Calculated properties

| formula | space group | functional | remark | formation energy [eV/atom] |
|---|---|---|---|---|
| AgCu2Sn4 | R-3m | PBEsol | - | -0.03 |
| hafnium molybdenum silicide Hf2MoSi6 | C222 | rMS-RPBEl | - | -0.45 |
| Cs2SrGe2Se2S2 | C2/m | PBEsol | - | -1.06 |
| Ti2Nb2CN3 | P4mm | PBEsol | - | -1.39 |
| SrMgZn4 | P6/mmm | MS1 | - | -0.25 |
| barium titanium nitride BaTiN2 | I-42d | r2SCAN | - | -1.51 |
| tantalum vanadium nitride Ta4V2N3 | C2/m | r2SCAN | - | -1.02 |
| Cd7S4Te3 | Imm2 | SOGGA | - | -0.44 |
| potassium lithium titanium selenide K2Li2TiSe4 | C222 | HSE06 | - | -1.41 |
| Sr2ZnSbAs | Cmc21 | PET-OMat-S+D3(BJ) (machine-learned potential) | - | -0.89 |
| Li2BaCaAs2 | P-3m1 | r2SCAN | doubtful: it includes the strain energy of another functional's geometry | -1.19 |
| intermetallic HfNi4Cu | F-43m | r2SCAN | - | -0.35 |